DFT results

compound	space group	case	method	result
Si	Fd-3m	ordered alloy with Ge substituting for 1 of 32 Si atoms, neutral Si$_{31}$Ge supercell, space group I-43m, (111)[11-2] shear, all other stress components relaxed	r²SCAN	shear component of the Cauchy stress at an imposed shear strain of 21% 8.12 GPa; shear component of the Cauchy stress at an imposed shear strain of 24.5% 8.55 GPa; shear component of the Cauchy stress at an imposed shear strain of 28% 8.92 GPa; shear component of the Cauchy stress at an imposed shear strain of 31.5% 9.16 GPa; shear component of the Cauchy stress at an imposed shear strain of 33.2% 9.14 GPa; shear component of the Cauchy stress at an imposed shear strain of 34.1% 9.10 GPa
C	Fd-3m	shear plane (111), shear direction [11-2], remaining stresses zero	RPBE	shear component of the Cauchy stress at an imposed shear strain of 21% 76.9 GPa; shear component of the Cauchy stress at an imposed shear strain of 24.5% 83.0 GPa; shear component of the Cauchy stress at an imposed shear strain of 28% 87.3 GPa; shear component of the Cauchy stress at an imposed shear strain of 30.4% 89.1 GPa; shear component of the Cauchy stress at an imposed shear strain of 31.5% 89.1 GPa; shear component of the Cauchy stress at an imposed shear strain of 32.4% 88.4 GPa
InP (indium phosphide)	F-43m	(111)[11-2] shear at a constant hydrostatic pressure of 4 GPa, other stress components relaxed, stress and strain relative to the hydrostatic state	r²SCAN	shear component of the Cauchy stress at an imposed shear strain of 21% 3.37 GPa; shear component of the Cauchy stress at an imposed shear strain of 24.5% 3.60 GPa; shear component of the Cauchy stress at an imposed shear strain of 28% 3.79 GPa; shear component of the Cauchy stress at an imposed shear strain of 31.5% 3.88 GPa; shear component of the Cauchy stress at an imposed shear strain of 35% 3.87 GPa; shear component of the Cauchy stress at an imposed shear strain of 38.5% 3.83 GPa